DFT results

| crystal | space group | functional | remark | E_form [eV per atom] |
|---|---|---|---|---|
| CrMoCN | P3m1, No. 156 | DFT-HSE06 | doubtful: it includes the strain energy of another functional's geometry | 0.05 |
| Bi2S2Se | Immm, No. 71 | DFT-r2SCAN | - | -0.38 |